DFT results

Ce5AcN6 (space group C2/m) was studied in r²SCAN, where its n(Ac 5f) per atom summed over filled states equals 0.3, its EF-referenced center of mass of the occupied Ac 5f partial DOS equals -2.68 eV, its n(N 2p) per atom summed over filled states equals 3.9 and its EF-referenced center of mass of the occupied N 2p partial DOS equals -2.76 eV.

Fe3AgN (space group Pm-3m) was studied in r²SCAN, where its n(Fe 3d) per atom summed over filled states equals 6.6, its EF-referenced center of mass of the occupied Fe 3d partial DOS equals -2.97 eV, its n(Ag 4d) per atom summed over filled states equals 9.8, its EF-referenced center of mass of the occupied Ag 4d partial DOS equals -5.51 eV, its n(N 2p) per atom summed over filled states equals 4.4 and its EF-referenced center of mass of the occupied N 2p partial DOS equals -6.55 eV.

Ba4AsP2 (space group I-42d) was studied in r2SCAN+rVV10, where its n(P 3p) per atom summed over filled states equals 4.8 and its EF-referenced center of mass of the occupied P 3p partial DOS equals -0.73 eV.

UBr2Cl2 (space group C2/m) was studied in r2SCAN+rVV10, where its n(U 6d) per atom summed over filled states equals 2.2, its n(U 5f) per atom summed over filled states equals 2.8, its VBM-referenced center of mass of the occupied U 5f partial DOS equals -0.76 eV, its n(Br 4p) per atom summed over filled states equals 5.2, its VBM-referenced center of mass of the occupied Br 4p partial DOS equals -2.31 eV and its n(Cl 3p) per atom summed over filled states equals 5.2.

Y2CoC (space group Immm) was studied in r2SCAN+rVV10, where its n(Y 4d) per atom summed over filled states equals 2.0, its EF-referenced center of mass of the occupied Y 4d partial DOS equals -1.90 eV, its n(Co 3d) per atom summed over filled states equals 7.7, its EF-referenced center of mass of the occupied Co 3d partial DOS equals -2.42 eV, its n(C 2p) per atom summed over filled states equals 3.4 and its EF-referenced center of mass of the occupied C 2p partial DOS equals -3.56 eV.

Within r²SCAN, Ca6Mg2In (space group P-3m1) is found to have a n(In 5s) per atom summed over filled states of 1.7, an EF-referenced center of mass of the occupied In 5s partial DOS of -5.21 eV, a n(In 5p) per atom summed over filled states of 3.7 and an EF-referenced center of mass of the occupied In 5p partial DOS of -1.28 eV.

Within r²SCAN, ZrPt2Cu (space group Pmmn) is found to have a n(Zr 4d) per atom summed over filled states of 3.0, an EF-referenced center of mass of the occupied Zr 4d partial DOS of -3.18 eV, a n(Pt 5d) per atom summed over filled states of 9.0, an EF-referenced center of mass of the occupied Pt 5d partial DOS of -3.61 eV, a n(Cu 3d) per atom summed over filled states of 9.7 and an EF-referenced center of mass of the occupied Cu 3d partial DOS of -2.87 eV.

Within r2SCAN+rVV10, CoPdSe4 (space group P2/m) is found to have a n(Co 3d) per atom summed over filled states of 7.7, an EF-referenced center of mass of the occupied Co 3d partial DOS of -1.75 eV, a n(Pd 4d) per atom summed over filled states of 8.7, an EF-referenced center of mass of the occupied Pd 4d partial DOS of -3.77 eV, a n(Se 4p) per atom summed over filled states of 4.3 and an EF-referenced center of mass of the occupied Se 4p partial DOS of -3.44 eV.

Within r2SCAN+U, NaTiVF6 (space group C2/c) is found to have a n(Ti 3d) per atom summed over filled states of 1.9, a VBM-referenced center of mass of the occupied Ti 3d partial DOS of -4.13 eV, a n(V 3d) per atom summed over filled states of 3.4, a VBM-referenced center of mass of the occupied V 3d partial DOS of -0.74 eV, a n(F 2p) per atom summed over filled states of 5.7 and a VBM-referenced center of mass of the occupied F 2p partial DOS of -6.25 eV.

K2CoNpO6 (space group I4/mmm) was studied in r2SCAN+U, where its n(K 3p) per atom summed over filled states equals 6.0, its VBM-referenced center of mass of the occupied K 3p partial DOS equals -12.09 eV, its n(Co 3d) per atom summed over filled states equals 6.7, its VBM-referenced center of mass of the occupied Co 3d partial DOS equals -4.85 eV, its n(Np 6d) per atom summed over filled states equals 1.7 and its VBM-referenced center of mass of the occupied Np 6d partial DOS equals -3.67 eV.

Within r2SCAN+rVV10, K7ZrP4 (space group Pmn21) is found to have a n(K 3p) per atom summed over filled states of 6.0, an EF-referenced center of mass of the occupied K 3p partial DOS of -14.41 eV, a n(Zr 4d) per atom summed over filled states of 2.9, a n(P 3p) per atom summed over filled states of 4.4 and an EF-referenced center of mass of the occupied P 3p partial DOS of -0.93 eV.

Within r2SCAN+rVV10, C10H9BrRu (space group P2_1/m) is found to have a n(Ru 4d) per atom summed over filled states of 6.8, a VBM-referenced center of mass of the occupied Ru 4d partial DOS of -0.72 eV, a n(C 2p) per atom summed over filled states of 3.1, a n(H 1s) per atom summed over filled states of 0.7, a VBM-referenced center of mass of the occupied H 1s partial DOS of -6.70 eV and a n(Br 4p) per atom summed over filled states of 5.1.

Zr5InGa2 (space group I4/mcm) was studied in r²SCAN, where its n(Zr 4d) per atom summed over filled states equals 3.0, its EF-referenced center of mass of the occupied Zr 4d partial DOS equals -1.37 eV, its n(In 5s) per atom summed over filled states equals 1.1, its EF-referenced center of mass of the occupied In 5s partial DOS equals -6.00 eV, its n(In 5p) per atom summed over filled states equals 2.6 and its EF-referenced center of mass of the occupied In 5p partial DOS equals -1.83 eV.

Within r²SCAN, Zr3Cu2In3 (space group P-62m) is found to have a n(In 5p) per atom summed over filled states of 2.3 and an EF-referenced center of mass of the occupied In 5p partial DOS of -2.69 eV.

BaPd6Ge4 (space group P-6m2) was studied in r²SCAN, where its n(Ge 4p) per atom summed over filled states equals 2.8 and its EF-referenced center of mass of the occupied Ge 4p partial DOS equals -3.85 eV.

Within r²SCAN, Sc7Ge2Te2 (space group Imm2) is found to have a n(Sc 3d) per atom summed over filled states of 1.9, an EF-referenced center of mass of the occupied Sc 3d partial DOS of -1.54 eV, a n(Ge 4s) per atom summed over filled states of 1.4, an EF-referenced center of mass of the occupied Ge 4s partial DOS of -8.83 eV, a n(Ge 4p) per atom summed over filled states of 3.5 and an EF-referenced center of mass of the occupied Ge 4p partial DOS of -2.52 eV.